Computed values

With r2SCAN-D4//ωB97X-D3(BJ), we obtain for gaseous W(CO)(NH3) (name: ammine(carbonyl)tungsten) (remark: not checked against measurements; this method's vertical and adiabatic electronic energies are in an impossible order, so at least one is poor) an EA_ad of 0.91 eV. Calculations on gaseous AlMe2(CH2tBu) (name: dimethyl(neopentyl)aluminium) with CCSD(T)//ωB97X-D3(BJ) (remark: not checked against measurements; the ion is at best metastable) yield an EA_ad of 0.06 eV and a VDE of the anion of 0.80 eV. With ωB97M-V//ωB97X-D3(BJ), we obtain for gaseous TiCl2(dmae) (name: dichloro(2-dimethylaminoethoxo)titanium) (remark: not checked against measurements) an EA_ad of 0.86 eV.